Computed values

FeMn₂S₄ (space group C2/m, monoclinic)
functional: rev-vdW-DF2+SOC
net spin moment: 0.27 μB per atom